* triclinic Ra3Ge2B6O16 [P-1, triclinic]: r2SCAN meta-GGA calculated Eg (direct) 4.86 eV, calculated band gap with SOC 4.78 eV
* Rb2HfF6 [P-3m1]: r2SCAN meta-GGA calculated E_gap 8.18 eV
* hexagonal Hf3Se4 [P63/m, hexagonal]: r2SCAN meta-GGA (remark: metallic, and in good metals electrons carry most of the heat) B/G 1.74, longitudinal speed of sound 3.81 km s⁻¹, vt 2.18 km s⁻¹, Debye sound velocity vD 2.42 km s⁻¹, Debye temperature θD 249 K, lower limit of lattice thermal conductivity 0.54 W/m-K
* tetragonal Mn2RhIr9 [P4/mmm, tetragonal]: r2SCAN meta-GGA volume 14.0 Å³ per atom